Calculated properties

Formula & Symmetry & System & Method & Remark & Result & observed \\
\hline
cryolite-type Na3GdBr6 & P21/c & - & PBE+U & - & formation energy from the elements -2.01 eV per atom & - \\
ordered GeTe$_{0.25}$Se$_{0.75}$ & R3m & - & PBE & - & formation energy from the elements -0.19 eV per atom & - \\
GaAl3N4 & P3m1 & - & PBE & - & frequency of the lowest Γ-point optical mode (negative values denote imaginary frequencies) 131.1 cm-1; average electronic part of the relative permittivity 4.840 & - \\
ordered RuGe$_{0.25}$Si$_{0.75}$ & R3 & - & PBE & doubtful: it includes the strain energy of another functional's geometry & formation energy from the elements -0.50 eV per atom & - \\
SnMoSSe$_{3}$ & P3m1 & - & rev-vdW-DF2 & doubtful: it relaxed to a cell whose proportions differ from the given one's by over 8% & cell volume per atom 22.6 Å³/atom & - \\
YOBr & - & sheet & r2SCAN & - & ionization energy 7.55 eV & - \\
ordered Mg$_{0.5}$Zn$_{0.5}$SiO$_{3}$ & Cm & +0.5% biaxial strain in the (100) plane & PET-OMAD-S (machine-learned potential) & - & ΔE vs. the undeformed cell 0.487 meV atom⁻¹; average of the two in-plane principal stresses (tension taken as positive) 1.482 GPa & - \\
ordered Fe$_{2}$Sb$_{0.5}$P$_{0.5}$ & P4mm & on the lattice of Fe4AsP & PW91 & - & net spin moment 0.00 μB per atom & - \\
ordered Mg$_{0.25}$Cd$_{0.5}$Hg$_{0.25}$Te & Pm & -2.25% uniaxial strain along [010] & SevenNet-0+D3(BJ) (machine-learned potential) & - & ΔE vs. the undeformed cell 1.318 meV atom⁻¹; uniaxial tensile stress (negative in compression) -0.486 GPa & - \\
GeS2 & - & sheet & PBEsol & - & direction-averaged hole mass m$_{h}$ (harmonic mean) 0.665 m₀ & - \\
ordered Hf$_{0.5}$Zr$_{0.25}$Ti$_{0.25}$O$_{2}$ & P-4m2 & at 1.5 GPa & PBE & doubtful: the differences between the cells may be largely numerical noise or rounding & direction-averaged hole mass m$_{h}$ (harmonic mean) 1.213 m₀ & - \\
Sc$_{2}$BiFeO$_{6}$ & Cm & - & LDA & - & largest local spin magnetic moment μ$_{spin}$ 3.785 μB & - \\
stannite-type CuZn$_{2}$InSe$_{4}$ & - & - & PBE & - & frequency of the lowest Γ-point optical mode (negative values denote imaginary frequencies) 62.49 cm-1 & - \\
ordered In$_{0.5}$GaAl$_{0.5}$O$_{3}$ & R3 & R3 order with 46% unlike pairs & MACE-MPA-0 (machine-learned potential) & - & cell volume per atom 10.5 Å³/atom & - \\
10H-ZnS & P6$_{3}$mc & - & PBE & - & lattice constant a 3.848 Å; c-axis length 31.45 Å; D$_{calc}$ 4.011 g/cm3; average distance from each atom to its closest neighbor 2.357 Å; shortest center-to-vertex distance in the Zn coordination polyhedron 2.357 Å; longest Zn bond length in the first coordination shell 2.361 Å & a = 3.824, c = 31.2 Å (wurtzite 10H); ZnS (wurtzite, P63mc): density 4.102 g/cm³ \\
ordered In$_{0.5}$Al$_{0.5}$Bi & P-4m2 & +0.8% biaxial strain in the (001) plane & revPBE & - & ΔE vs. the undeformed cell 0.622 meV atom⁻¹; average of the two in-plane principal stresses (tension taken as positive) 0.388 GPa & - \\
Sn2Ge2SSe3 & Pm & - & r2SCAN+rVV10 & - & direction-averaged hole mass m$_{h}$ (harmonic mean) 0.432 m₀ & - \\
ordered ZnS$_{0.8}$Se$_{0.2}$ & Imm2 & - & LDA & - & calculated E$_{g}$ (direct) 1.559 eV & - \\
Ga2TeSe & Fmmm & - & PET-MAD-S 1.6 (machine-learned potential) & - & cell volume per atom 26.7 Å³/atom & - \\
NaAg$_{2}$NbS$_{4}$ & I-42m & - & HSE06@PBE & - & calculated electronic band gap 2.00 eV & - \\
L12-ordered Cu$_{3}$Ag & - & +2% biaxial strain in the (001) plane, other dimensions held & PET-OMat-S (machine-learned potential) & - & frequency of the lowest Γ-point optical mode (negative values denote imaginary frequencies) 106.4 cm-1 & - \\
ordered Zr$_{0.75}$Ti$_{0.25}$O$_{2}$ & Amm2 & - & PBE & doubtful & direction-averaged hole mass m$_{h}$ (harmonic mean) 1.735 m₀ & - \\
Bi2Te3 & R-3m & - & GW (G₀W₀@PBE) & - & calculated electronic band gap 0.48 eV & band gap 0.15 eV (0 K) \\
ordered In$_{0.5}$Ga$_{0.25}$Al$_{0.25}$N & I-4 & - & PBE & doubtful: it includes the strain energy of another functional's geometry & formation energy from the elements -0.49 eV per atom & - \\